| Formula | Symmetry | Method | ε′(633 nm) | Absorptive part ε_2 of the complex permittivity for 633 nm light |
|---|---|---|---|---|
| Y3CSe2 | Immm | DFT-r2SCAN | 8.2 | 3.0 |
| LaRh6As4 | P-6m2 | DFT-r2SCAN | 10 | 23 |
| Ca2AgAu4Ga3 | P-4m2 | DFT-r2SCAN | -15 | 12 |
| RhAuBi2 | P-3m1 | DFT-r2SCAN | -8.4 | 26 |
| Y3RhIr2InSn2 | Amm2 | DFT-r2SCAN | 5.5 | 13 |
| Sr2Mg6Ag3 | P-62m | DFT-r2SCAN | -16 | 7.2 |
| Ca2Rh3AuSn4 | P-4m2 | DFT-r2SCAN | -5.9 | 9.8 |
| YZr2Zn | Immm | DFT-r2SCAN | -0.35 | 22 |
| Y3ZrCu4 | P4/mmm | DFT-r2SCAN | -2.5 | 9.0 |
| La3Cu4Ga2 | C2/m | DFT-r2SCAN | -8.9 | 17 |
| Ca2IrAuN | P4/mmm | DFT-r2SCAN | -5.6 | 13 |
| Fe2NiGa | I4/mmm | DFT-r2SCAN | -6.8 | 17 |
| Mg2PdAl | P6_3/mmc | DFT-r2SCAN | -3.7 | 23 |
| ScCoSi2 | Cmcm | DFT-r2SCAN | 3.2 | 21 |
| ordered AgGa0.5Al1.5 | P6_3/mmc | DFT-r2SCAN | -36 | 32 |
| Y2Ru12Si7 | P-6 | DFT-r2SCAN | 1.2 | 25 |
| BaPdZrSe3 | P2_1/m | r²SCAN+rVV10 | 13 | 5.2 |
| Zr3NiIr2InGa2 | Amm2 | DFT-r2SCAN | 6.5 | 25 |
| Y3Te2Se | I4/mmm | r²SCAN+rVV10 | -4.3 | 4.6 |
| Ca5Hg3 | I4/mcm | DFT-r2SCAN | -11 | 10 |
| Sc8P3Te3S | R-3m | DFT-r2SCAN | 5.0 | 8.8 |
| ordered Zr0.5Ti0.5Ir | Cmcm | DFT-r2SCAN | 11 | 24 |
| SrAg6Al2 | P4/mmm | DFT-r2SCAN | -17 | 11 |
| Sr2Pt8As | Amm2 | DFT-r2SCAN | -8.1 | 24 |
| Y3IrPt2In3 | P-62m | DFT-r2SCAN | 2.9 | 14 |
| Zr3PdPt2In2Ga | Amm2 | DFT-r2SCAN | 11 | 32 |
| Zn5Ga2Al2 | Imma | DFT-r2SCAN | -44 | 35 |
| Fe2CoAl | P4mm | DFT-r2SCAN | 5.5 | 27 |
| La4SnBiSe2 | P2/m | r²SCAN+rVV10 | 7.0 | 8.3 |
| Zr4In | Imma | DFT-r2SCAN | -1.6 | 24 |
| Zr3Ag2Ga4 | C2/m | DFT-r2SCAN | 2.9 | 19 |
| WPd4Pt4 | I4/mmm | DFT-r2SCAN | -13 | 40 |